Crystal & Symmetry & System & Method & Remark & ΔH$_f$ [eV per atom] \\
\hline
WMoS2Se2 & P-6m2 & - & r2SCAN+D3(BJ)-ATM & - & -0.86 \\
Sr$_2$ScSbO$_6$ & I4/m, tetragonal & - & PBE & - & -2.70 \\
LiV$_2$O$_4$ & Fd-3m, cubic & Imma input geometry & PBEsol & doubtful: it includes the strain energy of another functional's geometry & -2.33 \\
FeNi$_5$ & P-3m1, trigonal & - & PET-OMat-S (machine-learned potential) & - & -0.01 \\
SnGe15 & P3m1 & - & PET-OMat-S (machine-learned potential) & - & 0.02 \\
NbSiO$_4$ & I-4m2, tetragonal & - & SCAN & doubtful: it includes the strain energy of another functional's geometry & -2.56 \\
Zr$_3$Au$_4$ & R-3, rhombohedral & - & PBEsol & - & -0.55 \\
Pb4SSe2Te & Pmm2 & - & MACE-MPA-0 (machine-learned potential) & - & -0.51 \\